We ran DFT (r2SCAN) on MoRe4Ni3 in Amm2 and found that its rigidity modulus is 126 GPa and its modulus of elasticity is 334 GPa.